DFT results

TiIr2RhAl4 (R-3m), (11-20) slab, 4.3 Å film | PET-OMat-S (machine-learned potential) (remark: not the ground state) | surface energy 1.45 J/m2
Pt4In (I4/m), (100) slab, 9.4 Å film | HISS (remark: doubtful: it includes the strain energy of another functional's geometry) | surface energy 1.75 J/m2
Ba5RhAu2 (Pbam), (010) slab, 13.4 Å film | GGA-PBEsol (remark: doubtful: the cells may differ in a second way, such as a distortion that only some of them made, so their differences needn't come from the stated change) | surface energy 0.28 J/m2
ZnO (Pnma), (100) slab, 19.8 Å film | r2SCAN-L (remark: doubtful: it includes the strain energy of another functional's geometry) | surface energy 0.79 J/m2
ScZrPtPd (F-43m), (110) surface, 9.3 Å film | GGA-PBEsol | surface energy 1.42 J/m2
Pd2Au8Ag (C2/m), (110) surface, 7.8 Å film | HSE (remark: doubtful: it includes the strain energy of another functional's geometry) | surface energy 1.15 J/m2
HfPtSi2 (Pmn2_1), (010) slab, 17.1 Å film | GGA-PBEsol | surface energy 2.02 J/m2
YMoN3 (Ama2), (100) slab, 7.4 Å film | r²SCAN | surface energy 1.30 J/m2
Sr2Zr2Sb2OF2 (I4/mmm), (100) surface, 6.5 Å film | BLYP (remark: doubtful: it includes the strain energy of another functional's geometry) | surface energy 0.85 J/m2
ScCuSSe (C2/m), (100) slab, 18.6 Å film | r²SCAN | surface energy 0.39 J/m2
NbW (Fd-3m), (111) slab, 18.5 Å film | r²SCAN | surface energy 3.08 J/m2
Sc5Rh6Ga (Immm), (001) slab, 20.0 Å film | HSE (remark: doubtful: it includes the strain energy of another functional's geometry) | surface energy 1.92 J/m2
RhPt5Pd4 (P4/mmm), (110) slab, 7.8 Å film | mBEEF (remark: doubtful: it includes the strain energy of another functional's geometry) | surface energy 1.83 J/m2
TlCuZrSe3 (Cmcm), (110) surface, 11.0 Å film | MACE-MPA-0 (machine-learned potential) | surface energy 0.32 J/m2
NbNi4Al5 (P4/mmm), (110) surface, 8.1 Å film | HSE (remark: doubtful: it includes the strain energy of another functional's geometry) | surface energy 1.86 J/m2
W3Cr (Fm-3m), (110) slab, 8.7 Å film | r²SCAN | surface energy 3.47 J/m2